First-principles data

Crystal  Symmetry  System  Method  Remark  Result
Ti5WGe2Si2  Cmmm, #65  (100) surface, 3.5 Å thin film  r²SCAN+SOC  -  work function φ 3.91 eV
La2Sc3  R-3m, #166  Lu_Sc center (next to 3 La and 9 Sc), substituted fraction x = 1/21  r2SCAN  -  average DOS within approximately ±0.4 eV of the Fermi level 1.317 states/eV per atom
TiAl7  Fm-3m  neutral Al vacancy (next to 12 Al), 32-atom cell  r2SCAN  -  average DOS within approximately ±0.4 eV of the Fermi level 0.556 states/eV per atom
KICl2  C2/c, #15  (001) surface, 17.3 Å thin film  HSE06  -  calculated electronic band gap 3.45 eV
Zr2WVC4  R3m  -  r²SCAN+SOC  -  calculated electronic band gap 0.00 eV
Nb2WMo4  R3m  Mn substituting for Mo (next to 4 Mo and 4 Nb), 1 in 16  MACE-MPA-0 (machine-learned potential)  -  ΔE_sub 0.24 eV
ZrTiSe4  P2/m, #10  Ce_Zr center, substituted fraction x = 1/4  rVV10  -  ΔE_sub -0.26 eV
RbGeSbBr6  P312, #149  neutral Li_i center, 27-site supercell  DD-RSH-CAM  doubtful: the cell's symmetry or starting geometry may have kept it from a lower structure  calculated widest DOS gap near the Fermi level E_F 2.176 eV; calculated energy of the lowest unoccupied state relative to the highest occupied state 2.176 eV; largest single-site spin moment (m_max) 0.557 μB
In3B3P5As  P3m1, #156  Si_B center (next to 3 As and 1 P), substituted fraction x = 1/9  AM05  doubtful: it includes the strain energy of another functional's geometry  ΔE_sub -0.39 eV
Ba3MgTaNbO9  P3m1, #156  -  GW (G0W0 from r²SCAN)  -  calculated widest DOS gap near the Fermi level E_F 4.724 eV; calculated energy of the lowest unoccupied state relative to the highest occupied state 4.724 eV
AgCu2GaS4  Pmn21  (010) surface, 12.7 Å film  LDA  doubtful: it includes the strain energy of another functional's geometry  surface energy per unit area 0.67 J/m2
LaNi4In6  I-42m  (100) surface, 10.0 Å film  r²SCAN+rVV10  doubtful: it includes the strain energy of another functional's geometry  surface energy per unit area 1.61 J/m2
B20 RuSi  -  Rh_Ru center, substituted fraction x = 1/16  r²SCAN+D3(BJ)  doubtful: the moment doesn't fit the electron count, so bands are partly filled on this k-mesh  calculated energy of the lowest unoccupied state relative to the highest occupied state 0.000 eV
Ti3AuC  Pm-3m, #221  neutral Au_i center, 40-atom cell, chemical potentials of the pure elements  PBEsol  -  defect formation enthalpy ΔH_f 3.16 eV
Mg2V2O7  C2/m  neutral O vacancy (4-fold site), 33-atom cell  LDA  -  M_tot per cell 2 μB; largest single-site spin moment (m_max) 0.893 μB
Ge2Si2C  Cm, #8  -  PBEsol  without LO-TO splitting  highest optical phonon frequency at Γ 733 1/cm
LaC8  P6/mmm  (10-10) surface, 8.6 Å film  LDA  -  average DOS within approximately ±0.2 eV of the Fermi level 0.284 states/eV per atom
Zr3Ti3SiAs2  P31m, #157  Bi_As center, substituted fraction x = 1/6  r2SCAN  -  ΔE_sub 2.49 eV
BaCaCuBiO5  P4mm, #99  -  r²SCAN+D3(BJ)-ATM  -  largest single-site spin moment (m_max) 0.000 μB
ScCuSe2  P3m1, #156  (11-20) surface, 15.5 Å thin film  PBEsol  -  E_vac − E_VBM 4.81 eV
Hf2AlN MAX phase  -  -  HSE06  doubtful: it includes the strain energy of another functional's geometry  E_form -1.13 eV per atom
Nb2GaC MAX phase  P63/mmc, #194  Ti_Nb center, substituted fraction x = 1/16  r2SCAN  -  a-axis lattice constant 3.131 Å; c-axis length 13.56 Å; mean distance between the dopant and its 3 nearest neighbours 2.132 Å; volume change per atom -0.435 %
cubic perovskite TlMnCl3  Pm-3m  In substituting for Mn, 1 in 6  PBEsol  -  M_tot per cell 4 μB; largest single-site spin moment (m_max) 4.271 μB
Co8Ga  I4/mmm, #139  (001) surface, 5.2 Å thin film  PBEsol+DMFT  -  largest persistent d-electron local moment in the paramagnet 1.382 μB; largest instantaneous d-shell moment m_inst 1.791 μB; quasi-particle mass in units of the bare band mass 3.723
SnTe2  P63mc, #186  Sb_Te center (site 1 of 2), substituted fraction x = 1/16  r²SCAN+rVV10  -  ΔE_sub 0.30 eV
TaMoS2Te2  Pm, #6  neutral Mo_i center, 24-atom cell, chemical potentials of the pure elements  rVV10  doubtful: the cells may differ in a second way, such as a distortion that only some of them made, so their differences needn't come from the stated change  defect formation enthalpy ΔH_f 1.57 eV
AuCu3Sn2Bi2  P3m1, #156  -  HSE06  doubtful: it includes the strain energy of another functional's geometry  E_form 0.00 eV per atom
CsTlO2  R-3m, #166  (11-20) surface, 7.1 Å thin film  revTPSS  -  conduction band minimum below the vacuum level 2.19 eV
Rb2PdH4  P42/mnm, #136  (100) surface, 8.7 Å thin film  HISS  -  conduction band minimum below the vacuum level 1.12 eV
SrMg2In6  Immm, #71  (100) surface, 8.9 Å thin film  WC  -  average DOS within approximately ±0.2 eV of the Fermi level 0.473 states/eV per atom
Rb3RhF6  P-3m1, #164  -  PBEsol  doubtful  electron band mass 4.30 m0
MnPtSe4  C2/m, #12  Cr_Mn center, substituted fraction x = 1/6  r2SCAN  not the ground state; doubtful: it includes the strain energy of another functional's geometry  ΔE_sub -0.18 eV